DFT-HSE06 run on SiO2 on the polar faces of 4H-SiC (model 3), C atom (bonded to 3 Si at 1.83 to 1.84 Å; 0.0 Å from the defect's centre; 1.0 Å into the 4H-SiC from the interface at the C face (000-1) of 4H-SiC) at a C dangling bond (backed by three Si) (charge 0; spin moment 1 μB; 1.0 Å into the 4H-SiC from the interface at the C face (000-1) of 4H-SiC) in a stack (remark: one small model of the interface) finished: intrinsic-atomic-orbital (IAO) charge of C (ground state) = -0.83 e